Computed values

TaWCo4 in F-43m (spins alternating (001) planes) was studied in LDA, where its magnetization M equals 0.00 μB per atom. CrNiCl₃Br₃ in R3, #146 was studied in rev-vdW-DF2, where its magnetization M equals 0.25 μB per atom.